DFT results

clean Ru(0001), reaction Si(OH)(OtBu)3 → Si(OH)(OtBu)2* + OtBu* (Si(OH)(OtBu)3 = tris(tert-butoxy)(hydroxy)silane) at a full inhibitor layer of butanethiol (bound by BuSH → C4H9S* + ½ H2; 5.7 per nm²), less one molecule per cell,, 1.57 nm² cell, gas at 10 Pa
functional: transition-state theory on r2SCAN+rVV10
remark: not checked against measurements; from a constrained structure, not a true saddle; the final products' energy is unknown; with estimated vibrations
log10 of the site-normalized net reaction rate in s⁻¹ at 150 °C, with competing channels neglected: -83.4
log10 of the site-normalized net reaction rate in s⁻¹ at 250 °C, with competing channels neglected: -68.2
log10 of the site-normalized net reaction rate in s⁻¹ at 350 °C, with competing channels neglected: -57.9